crystal; space group; functional; result
CaAl2P2; R-3m; SevenNet-0 (machine-learned potential); "stiffness matrix element C44 28.27 GPa; ν_H 0.306; longitudinal wave velocity of the polycrystalline aggregate 7.046 km s⁻¹; v_t (polycrystal) 3.722 km s⁻¹; Debye temperature from elastic constants 444.7 K"
YScNb₂Ge₂; P4mm; r2SCAN meta-GGA; out-of-plane (c-axis) ρλ product 11.21 10⁻¹⁶ Ω m²